According to optB88-vdW//r2SCAN+rVV10, the reaction Ru(tmm)(CO)3 → Ru(tmm)(CO)2* + CO (Ru(tmm)(CO)3 = tricarbonyl(trimethylenemethane)ruthenium) at a full inhibitor layer of acetic acid (bound by AcOH + OH* → C2H3O2* + H2O; 4.1 per nm²) on amorphous TiO2 with 4.1 OH per nm² (1.46 nm² cell) (remark: not checked against measurements; one patch of a glass that a learned potential made) has a reaction energy (from the separated reactants to the adsorbed products) of 0.49 eV and a reaction energy (from the separated reactants to the separated products) of 0.69 eV.
At the HSE06-D3(BJ)//r2SCAN+rVV10 level, the reaction C2H3O2* + H* → AcOH at a full inhibitor layer of acetic acid (bound by AcOH + OH* → C2H3O2* + H2O; 5.4 per nm²) on amorphous Al2O3 with 7.2 OH per nm² (1.11 nm² cell) (remark: r2SCAN+rVV10 missed its lab check on layers' densities and losses; one patch of a glass that a learned potential made; the slab has a lower form) shows a reaction energy (to the adsorbed products) of 1.32 eV.
According to r2SCAN+rVV10, the reaction Zr(NMe2)4 → Zr(NMe2)3* + NMe2* (Zr(NMe2)4 = tetrakis(dimethylamido)zirconium) on clean (110) surface of tungsten (1.13 nm² surface unit cell) (remark: not checked against measurements) has a reaction energy (from the separated reactants to the adsorbed products) of -4.42 eV.
At the optB88-vdW//rev-vdW-DF2 level, the Al(C2H5)2 + RhCl(CO)2 → Al(C2H5)2Cl + Rh(CO)2 reaction with all species adsorbed on Al/Rh-terminated RhAl(110) (remark: this method puts whole depositions too far uphill) shows a reaction energy (each species adsorbed separately) of -0.87 eV.
At the optB88-vdW//r2SCAN+rVV10 level, the reaction HfCl4 → HfCl3* + Cl* on (0001) surface of cobalt with all fcc hollow sites occupied by hydrogen atoms (0.84 nm² surface unit cell) (remark: not checked against measurements) shows a reaction energy (from the separated reactants to the adsorbed products) of 0.41 eV.
According to optB88-vdW//rev-vdW-DF2, SiH4* → SiH3* + H* on Mo(111) (remark: not checked against measurements) has a reaction energy (each species adsorbed separately) of -1.62 eV.
At the optB88-vdW//rev-vdW-DF2 level, H2O* + Cl* → HCl* + OH* on Ni(111) (remark: not checked against measurements) shows a reaction energy (each species adsorbed separately) of 1.18 eV.
At the r2SCAN+rVV10 level, the reaction O-H* + Ti(NMe2)4 → O-Ti(NMe2)3* + HNMe2 (Ti(NMe2)4 = tetrakis(dimethylamido)titanium) on methylated a-SiO2 (SiOCH model) with 2.8 Si-CH3 and 1.4 OH per nm² (1.45 nm² surface unit cell) (remark: not checked against measurements; one patch of a glass that a learned potential made; the slab may have a lower form) shows a reaction energy (from the separated reactants to the adsorbed products) of -1.83 eV, a reaction energy (from the separated reactants to the separated products) of -1.40 eV and a desorption energy of the gaseous product of 0.43 eV.
At the RPBE//rev-vdW-DF2 level, the reaction C5H6* → C5H5* + H* on the Si-terminated CoSi2(111) surface (remark: not checked against measurements) shows a reaction energy (each species adsorbed separately) of 0.04 eV.
At the optB88-vdW//rev-vdW-DF2 level, the reaction Ta((CH3)3CNH)(NH)* → Ta((CH3)3CN)(NH)* + H* on N-terminated ε-TaN(10-11) (remark: this method puts whole depositions too far uphill) shows a reaction energy (each species adsorbed separately) of -0.85 eV.
According to r2SCAN+rVV10//rev-vdW-DF2, the reaction Al(CH3CH(CH2)CH3)F2* → Al(CH3CH(CH2)CH3)F* + F* on Al-terminated Al3Ti(110) (remark: this method puts whole depositions too far uphill) has a reaction energy (each species adsorbed separately) of 0.49 eV.
At the PBE0-D3(BJ) on r2SCAN+rVV10 geometries level, the reaction Al-N + H2 → Al-H + H-N of one molecule with one Al-N bond in AlN in the amorphous state (one Al–N bond (2.09 Å, chosen for a low saddle-point energy), Al under attack 4-fold coordinated by N, leaving N 4-fold by Al at 107°, 107° and 130° to the bond) (remark: the same calculation in r2SCAN+rVV10 missed its lab check on reaction energies; a learned potential made the glass; other bonds change too; the search is unsure in glasses with a metal; the molecule falls apart with no barrier) shows a reaction energy (from the free gas and the empty glass, negative if favourable) of -0.28 eV.
At the RPBE//r2SCAN+rVV10 level, the reaction SiMe2(NMe2)2 → SiMe2(NMe2)* + NMe2* (SiMe2(NMe2)2 = bis(dimethylamino)dimethylsilane) on disordered RuO2 adlayer on Ru(0001) with surface OH coverage of 3.8 per nm² (model of native RuOx on Ru) (1.57 nm² surface unit cell) (remark: not checked against measurements; its electronic state is in doubt; one patch of a glass that a learned potential made) shows a reaction energy (from the separated reactants to the adsorbed products, with the surface annealed) of 0.14 eV.
At the rev-vdW-DF2 level, the reaction Ti(N(CH3)2)(NH)* → Ti(HN(CH3)2)N* on N/Ti-terminated TiN(100) (remark: this method puts whole depositions too far uphill) shows a reaction energy (each species adsorbed separately) of 1.18 eV.
At the rev-vdW-DF2 level, COH* → CO* + H* on the Si-terminated C54-TiSi2(111) surface (remark: not checked against measurements) shows a reaction energy (each species adsorbed separately) of -1.08 eV.
According to rev-vdW-DF2, the reaction SiFN(CH3)2* → SiN(CH3)2* + F* on Ru/Si-terminated CsCl-type RuSi(110) (remark: not checked against measurements) has a reaction energy (each species adsorbed separately) of 0.76 eV.
According to optB88-vdW//rev-vdW-DF2, the fragmentation of surface-bound CNH into surface-bound NH and a carbon adatom on the (001) face of beta-Mo2N terminated by molybdenum and nitrogen (remark: not checked against measurements; the program warned about an electronic state) has a reaction energy (each species adsorbed separately) of -1.17 eV.
At the rev-vdW-DF2//r2SCAN+rVV10 level, the reaction [C4H9O3P]H* + Hf(NMe2)4 → [C4H9O3P]Hf(NMe2)3* + HNMe2 (Hf(NMe2)4 = tetrakis(dimethylamido)hafnium) at a full inhibitor layer of butylphosphonic acid (bound by BuPO3H2 + OH* → PC4H10O3* + H2O; 4.7 per nm²) on amorphous Ta2O5 surface with an OH density of 4.7 nm⁻² (1.27 nm² surface unit cell) (remark: not checked against measurements; one patch of a glass that a learned potential made; the separated products may be too high; the slab has a lower form) shows a reaction energy (from the separated reactants to the separated products) of 0.30 eV.
At the rev-vdW-DF2 level, the reaction Al(acac)I* → Al(acac)* + I* on Al-terminated θ-CuAl2(001) (acac: acetylacetonate) (remark: this method puts whole depositions too far uphill; the surface itself rearranges) shows a reaction energy (each species adsorbed separately) of 0.59 eV.
At the r2SCAN+rVV10//rev-vdW-DF2 level, CH_ad → Cad + H_ad on Co/Si-terminated CoSi(100) (remark: not checked against measurements; the surface itself rearranges; the slab's lower magnetic state isn't used) shows a reaction energy (each species adsorbed separately) of 1.25 eV.
At the rev-vdW-DF2 level, the reaction Ru(chd)(CO)3* → Ru(CO)3* + chd* on Ru(10-11) (chd: 1,3-cyclohexadiene) (remark: this method puts whole depositions too far uphill; a ligand is bound by another atom than usual) shows a reaction energy (each species adsorbed separately) of -0.37 eV.
At the rev-vdW-DF2 level, N2* → 2 N* on N-precovered Rh(111) (6.0 N/nm²) (1.01 nm² surface supercell) (remark: not checked against measurements; the layer rearranges into a lower form than its reference; the layer has a lower arrangement that the search missed) shows a reaction energy (each species adsorbed separately) of 1.19 eV.
At the r2SCAN+rVV10//rev-vdW-DF2 level, the reaction cyclo[CH2CH2CH2CH2CH]* → cyclo[CH2CH2CH2CHCH]* + H* on Si-terminated Mo3Si(110) (remark: not checked against measurements) shows a reaction energy (each species adsorbed separately) of 0.71 eV.
According to optB88-vdW//rev-vdW-DF2, the reaction HCl* + O* → OH* + Cl* on Si-terminated Mo5Si3(110) (remark: not checked against measurements) has a reaction energy (each species adsorbed separately) of -1.19 eV.